| formula | symmetry | functional | result |
|---|---|---|---|
| ZrSi3C4 | Amm2 | LC-ωPBE | calculated band gap 6.59 eV |
| Na₄AuCl₃ | Pm-3m | EV93 | mean electronic relative permittivity 2.861; long-wavelength refractive index (mean over directions) 1.691; birefringence (extraordinary less ordinary index) 0.000 |